First-principles data

crystal	space group	method	remark	net magnetic moment μ [μ_B/atom]
Bi16MnSn15O56	P-1	r2SCAN	the magnetic order is undecided	0.03
Rb16K7CrRh8Cl48	P1	r2SCAN	the magnetic order is undecided	0.04
HfPt4	I4/m	r2SCAN	-	0.00
Ge3AsP2	C2/m	rev-vdW-DF2	-	0.00